First-principles data

formula  system  method  remark  ΔE$_{rxn}$ including desorption of the products [eV]
Mo(110) with 3.6 F/nm² on the terrace  etch step *MoF3 + *F → MoF4(g) (the Mo is an adatom, and takes F from the terrace), 1.12 nm² slab cell  RPBE//r²SCAN+rVV10  not checked against measurements; the open-shell product is less sure  2.55